Simulation summary

formula, space group, system, functional, ionization potential (IP) [eV]
AgFe(SO4)2 (101), C2/m, "O-terminated, with O and 2 O beneath, from the bulk band edges", HSE06, 8.38